crystal, case, method, remark, result
otherwise Cl-terminated Si(001)-(2×1), "reaction H2O(g) → OH* + H* (dissociative adsorption) at the two atoms of one dimer (bare Si and bare Si), calculated in a cell of 2.36 square nanometers", transition-state theory on HSE06-D3(BJ)//r2SCAN+rVV10, r2SCAN+rVV10 missed its lab check on barriers, log_10 k(400 °C) for barrier crossing by the adsorbed reactant (k in s⁻¹) 10.2; log_10 k(600 °C) for barrier crossing by the adsorbed reactant (k in s⁻¹) 10.8; log_10 k(800 °C) for barrier crossing by the adsorbed reactant (k in s⁻¹) 11.2; log_10 k(1000 °C) for barrier crossing by the adsorbed reactant (k in s⁻¹) 11.5
"OH-terminated a-SiO2, 4.1 OH/nm²", "etch step (*O)SiF3 + HF(g) + HF(g) → *OH + HF(g) + SiF4(g) (HF breaking the last Si-O back bond, with a second HF as the proton's relay; once the site has reacted with 2 HF), site with one Si atom initially bonded to three F (1.57, 1.57, 1.57 Å) and one O (1.59 Å), 1.45 nm² surface cell", transition-state theory on RPBE//r2SCAN+rVV10, "r2SCAN+rVV10 missed its lab check on barriers; a higher saddle may lie on the way; a lower path may exist; one patch of a glass that a learned potential made; one site of one small amorphous model; the surface is metastable, as it has a lower form", "base-10 logarithm of the forward rate constant in s⁻¹ at 25 °C, with the adsorbed state as the initial state -15.0; base-10 logarithm of the forward rate constant in s⁻¹ at 250 °C, with the adsorbed state as the initial state -3.6; base-10 logarithm of the forward rate constant in s⁻¹ at 600 °C, with the adsorbed state as the initial state 2.4"
"otherwise clean Si0.5Ge0.5(001)-2×1, strained to the lattice of Si (−2.0%)", "reaction SiH2* → SiH* + H* (decomposition of an adsorbed fragment; the group's H moves to a surface Si atom that is two bonds from its site) bridging the two atoms of one dimer (Si and Si), 2.36 nm² cell", transition-state theory on RPBE//r2SCAN+rVV10, r2SCAN+rVV10 missed its lab check on barriers; one random arrangement of the alloy, "decadic logarithm of the kinetic constant for passing over the barrier, k in s⁻¹, at 400 °C 5.2; decadic logarithm of the kinetic constant for passing over the barrier, k in s⁻¹, at 600 °C 7.0; decadic logarithm of the kinetic constant for passing over the barrier, k in s⁻¹, at 800 °C 8.1; decadic logarithm of the kinetic constant for passing over the barrier, k in s⁻¹, at 1000 °C 8.9"